r2SCAN ΔSCF on r2SCAN+rVV10 geometries run on clean RuAl(110) surface, surface Ru atom (bonded to 6 Al and 4 Ru, and to C of the adsorbate; 0.1 Å above the adsorbate-free surface's top heavy atom; one of 2 alike) beside reacted Co(CO)3(NO) (split into C2CoNO3 (on Al and Ru) and CO (on Ru)), surface concentration Γ = 1.00 nm⁻² (remark: its lab check passed, but had no case like this; its calibration, in a metal, may not carry over; other products may be lower) finished: Fermi-referenced Ru 3d5/2 XPS binding energy calibrated to a single measured peak = 279.05 eV
PBEsol ΔSCF on r2SCAN+rVV10 geometries run on pristine Ru(0001), surface Ru atom (bonded to 9 Ru, and to C of the adsorbate; level with the adsorbate-free surface's top heavy atom; one of 3 alike) beside the adsorbed product of the step GaMe3 → GaMe2* + Me*, surface concentration Γ = 0.99 nm⁻² (remark: its lab check passed, but had no case like this; the product may have lower forms) finished: Fermi-referenced Ru 3d5/2 XPS binding energy calibrated to a single measured peak = 279.81 eV, ruthenium 3d5/2 core-electron binding energy shift (ΔCEBE) from the same level in the substrate = -0.18 eV